Calculated properties

compound & space group & case & method & result \\
\hline
KTiS2 & R-3m & (10-11) surface & DFT (r2SCAN) & surface energy 0.29 J/m2 \\
half-Heusler NiSbV & - & - & r2SCAN+rVV10 & volumetric mass density 7.70 g/cc; formation energy ΔE$_{cp}$ relative to the most competing phases 55 meV atom⁻¹; cohesive energy per atom 4.44 eV per atom; DOS at the Fermi level 0.57 per eV per atom \\
Sc2B & P-6m2 & - & DFT (r2SCAN) & magnetization M 0.06 μB/atom \\
Li3ScNi2 & P-1 & - & DFT (r2SCAN) & magnetization M 0.00 μB/atom \\